Simulation summary

- PbS, (110) film, about 8 Å thick: HSE E_vac − E_CBM 3.15 eV
- Nb2W3 [Fmmm], neutral W vacancy (8-fold site), 35-atom cell: r²SCAN mean outward relaxation of the nearest neighbours around the defect -0.044 Å, maximum change in position of a host atom 0.072 Å
- LaYAl₆(11-20) surface [#187], 6.4 Å thick layer: r²SCAN work function φ 3.57 eV
- Co₆Pd [#12]: MACE-MPA-0 (machine-learned potential) G_Hill 94.83 GPa, VRH Young's modulus 244.0 GPa, ν (Hill average) 0.286, longitudinal wave velocity of the polycrystalline aggregate 5.821 km/s, shear sound speed (polycrystalline) 3.184 km/s, Debye temperature from elastic constants 466.1 K
- KBBF (KBe2BO3F2) [R32], neutral K vacancy, 36-atom cell, from the pure elements: MACE-MPA-0+D3(BJ) (machine-learned potential) formation energy E_f 4.92 eV
- aluminium arsenide, (110) thin film, thickness ≈ 12 Å, Sb substituted for the outermost As: GGA-PBE E_vac − E_CBM 4.23 eV
- cuprite-type disilver oxide, F-on-O substitution, 1 of 8 replaced: GGA-PBE calculated E_LUMO − E_HOMO 0.000 eV
- KRbCrF6 [F-43m]: MACE-MPA-0 (machine-learned potential) shear sound speed (polycrystalline) 2.026 km/s, Debye temperature from elastic constants 251.4 K